{"compound": "CrGeO₃(OH)", "space_group": "Cc", "method": "HSE", "calculated minimum direct band gap [eV]": 4.36, "calculated band gap with SOC [eV]": 4.06}